At the r2SCAN level, CdAl₂Se₂S₂ [#5] shows a m_e* at 13° from c of 0.23 mₑ, an effective mass of conduction electrons along a direction inclined 13° to the reciprocal lattice vector a* of 0.24 mₑ and a b-axis electron effective mass of 0.34 mₑ.

According to r2SCAN+rVV10, TlAgTeO3 [Iba2] has a m_e*[001] of 0.62 mₑ, an electron effective mass along a of 0.63 mₑ and a b-axis electron effective mass of 0.79 mₑ.

At the r2SCAN+rVV10 level, C₈H₇NO₆ [#11] shows an electron effective mass at 5° from c* of 1.3 mₑ, a b-axis electron effective mass of 2.1 mₑ and a m_e* at 5° from a of 13 mₑ.

According to r2SCAN+U, RaMnP₂O₇ [#2] has an effective mass of conduction electrons along a direction inclined 9° to the reciprocal lattice vector a* of 0.48 mₑ, an electron effective mass at 16° from the b axis of 0.50 mₑ and an electron effective mass at 14° from c* of 0.54 mₑ.

According to r2SCAN+rVV10, Cs₂Pb₂TeSe₂ [#12] has a b-axis electron effective mass of 0.24 mₑ, an effective mass of conduction electrons along a direction inclined 5° to the reciprocal lattice vector a* of 0.44 mₑ and a m_e* at 5° from c of 2.4 mₑ.

At the r2SCAN level, Rb2MgHF3 [Immm] shows a b-axis electron effective mass of 0.56 mₑ, an electron effective mass along a of 0.72 mₑ and a m_e*[001] of 1.3 mₑ.

At the r2SCAN+rVV10 level, AgScTe₂ (silver scandium telluride) [#164] shows an effective mass of electrons in the (001) plane of 0.47 mₑ and a m_e*[001] of 0.89 mₑ.

At the r2SCAN+rVV10 level, C₈H₁₅F₃N₄O₄ [#4] shows a b-axis electron effective mass of 40 mₑ.

According to r2SCAN+rVV10, C28H32CdO9 [C2] has a b-axis electron effective mass of 1.6 mₑ and a m_e*[001] of 6.0 mₑ.

According to r2SCAN+rVV10, C₁₂H₁₀Cl₂HgN₄O₂ [#13] has an electron effective mass along a of 0.96 mₑ, a b-axis electron effective mass of 12 mₑ and an effective electron mass along c* of 22 mₑ.

At the r2SCAN+rVV10 level, K₄SrBr₆ (potassium strontium bromide) [#167] shows an effective mass of electrons in the (001) plane of 0.39 mₑ and a m_e*[001] of 0.37 mₑ.

At the r2SCAN+U+rVV10 level, Li₂WBr₆ (lithium tungsten bromide) [#148] shows an effective mass of electrons in the (001) plane of 1.9 mₑ and a m_e*[001] of 1.6 mₑ.

At the r2SCAN+rVV10 level, CaPtH₂F₈ [#12] shows a b-axis electron effective mass of 3.4 mₑ and a m_e*[001] of 23 mₑ.

At the r2SCAN level, Ca₂AuN (calcium gold nitride) [#166] shows an effective mass of electrons in the (001) plane of 0.14 mₑ and a m_e*[001] of 0.57 mₑ.

According to r2SCAN, SrDy₂S₄ (strontium dysprosium sulfide) [#62] has a b-axis electron effective mass of 0.32 mₑ, a m_e*[001] of 0.68 mₑ and an electron effective mass along a of 1.1 mₑ.

According to r2SCAN+rVV10, Ca2SnS4 [Pnma] has a b-axis electron effective mass of 0.67 mₑ, a m_e*[001] of 0.88 mₑ and an electron effective mass along a of 6.2 mₑ.

According to r2SCAN, MgHgS2 [R-3m] has an effective mass of electrons in the (001) plane of 0.59 mₑ and a m_e*[001] of 0.21 mₑ.

At the r2SCAN level, MgTiO₃ (magnesium titanium trioxide) [#2] shows an electron effective mass at 7° from the b axis of 2.4 mₑ, a conduction-band effective mass along the bc-plane normal of 4.7 mₑ and an electron effective mass at 15° from c* of 5.8 mₑ.

At the r2SCAN+rVV10 level, NpB₂O₆ [#5] shows a b-axis electron effective mass of 42 mₑ.

At the r2SCAN+U+rVV10 level, Rb₂VIBr₅ [#44] shows an electron effective mass along a of 0.87 mₑ, a b-axis electron effective mass of 2.3 mₑ and a m_e*[001] of 4.3 mₑ.

According to r2SCAN+rVV10, C₁₂H₁₀Br₂FeN₂O₆ [#14] has a m_e* at 18° from c of 5.2 mₑ, a b-axis electron effective mass of 6.7 mₑ and an effective mass of conduction electrons along a direction inclined 18° to the reciprocal lattice vector a* of 13 mₑ.

At the r2SCAN level, CeMnAsO [#129] shows an effective mass of electrons in the (001) plane of 3.0 mₑ and a m_e*[001] of 11 mₑ.

At the r2SCAN level, K₂HfH₆ (potassium hafnium hydride) [#189] shows an effective mass of electrons in the (001) plane of 3.0 mₑ and a m_e*[001] of 1.2 mₑ.

According to r2SCAN+U, CuCoF₇ (copper cobalt fluoride) [#74] has a b-axis electron effective mass of 2.0 mₑ, an electron effective mass along a of 2.8 mₑ and a m_e*[001] of 3.1 mₑ.